Simulation summary

[TASK] dangling bond of Si3≡C• type near the SiO2/4H-SiC(1-100) interface, site 1.4 Å into 4H-SiC from slab interface 2 (remark: one site in one model; shallow levels aren't counted): lowest-formation-energy charge state with the Fermi level at the valence band edge of 4H-SiC = 0.00 e, most stable charge state when EF lies at the CBM of 4H-SiC = -1 e